DFT results

An ordered monolayer of the alcohol C12H26O (R-OH → RO* + ½ H2, R = dodecyl) on bare Ag(111) (5.56 molecules per nm², 2 per cell) was studied in rev-vdW-DF2 (remark: this kind of calculation missed its lab check), where its coating thickness t (highest atom of the surface before coating to highest atom of the monolayer, H ignored) equals 15.0 Å.
Within rev-vdW-DF2, an ordered monolayer of the alkene C8H3F5 (Ge-H* + R-CH=CH2 → Ge-CH2CH2R*, R = pentafluorophenyl) on dimerized Ge(100)-(2×1) with each dimer atom's dangling bond saturated by one H (3.13 molecules/nm², 2 per cell) (remark: this kind of calculation missed its lab check) is found to have a coating thickness t (highest atom of the surface before coating to highest atom of the monolayer, H ignored) of 7.2 Å.
Within rev-vdW-DF2, an ordered monolayer of the alcohol C18H38O (R-OH → RO* + H*, R = octadecyl, H* on a surface anion) on unfunctionalized AlN(10-10) (3.24 molecules/nm², 1 per cell) (remark: this kind of calculation missed its lab check) is found to have a coating thickness t (highest atom of the surface before coating to highest atom of the monolayer, H ignored) of 15.0 Å.
Within rev-vdW-DF2, an ordered monolayer of the phosphonic acid C10H6F17O3P (R-PO(OH)2 → RPO3H* + H*, R = 1H,1H,2H,2H-perfluorodecyl, H* on a surface anion) on adsorbate-free hexagonal-phase La2O3(0001) (2.99 molecules/nm², 2 per cell) (remark: this kind of calculation missed its lab check; protons moved, so the layer isn't quite the equation's product; includes a rearrangement of the surface) is found to have a coating thickness t (highest atom of the surface before coating to highest atom of the monolayer, H ignored) of 13.3 Å.